* Ga7 Te10 (R32), at 4 gigapascals: GGA-PBEsol computed Eg 0.61 eV
* Ge1 Ni1 Re1 (F-43m): MACE-MPA-0 (machine-learned potential) mean atomic volume 15.0 Å3/atom
* Ge2 Si1 Sn3 (Imm2), (001) in-plane biaxial strain of -1%: GFN1-xTB (tight binding) mean atomic volume 28.0 Å3/atom
* ZrTi3O8 (Cm), at 5 GPa: GGA-PBE (remark: doubtful) harmonic mean of the directional hole effective masses 4.705 m₀
* Cs1 F4 Ga1 (I-4m2): GGA-PBE harmonic mean of the directional hole effective masses 5.781 m₀
* Hf1 O6 Sr2 Zr1 (Fm-3m): GGA-PBE (remark: doubtful: it includes the strain energy of another functional's geometry) E_f -3.47 eV per atom
* C1 Si9 (R3m): MACE-MPA-0 (machine-learned potential) bulk modulus K 88 GPa
* Co1 Ni1 Pd1 (P3m1): GGA-PBEsol net spin moment 0.90 Bohr magnetons per atom